| Crystal | Symmetry | System | Theory | Remark | Result |
|---|---|---|---|---|---|
| Ti3Cu2Al | P4/mmm | - | r²SCAN | - | volume 14.7 Å³/atom |
| ordered Ga0.75Al0.25P0.25As0.75 | Pmm2 | +1.5% uniaxial strain along [010], other dimensions held | GGA-PBEsol | doubtful | static dielectric constant 14.3 |